Simulation summary

V2In intermetallic [I4/mmm] by hybrid DFT (HSE06) (remark: without LO-TO splitting) → highest Γ-point phonon frequency 328 cm^-1
RuRh2Pt [I-4m2], +1% uniaxial strain along [001] by DFT-PBEsol (remark: without LO-TO splitting) → highest Γ-point phonon frequency 217 cm^-1
nickel copper phosphide (NiCuP2) [P-3m1] by DFT (r2SCAN) (remark: without LO-TO splitting) → highest Γ-point phonon frequency 318 cm^-1
BaMg2Ag4 [I4/mmm] by PET-OMAD-S (machine-learned potential) (remark: without LO-TO splitting) → highest Γ-point phonon frequency 325 cm^-1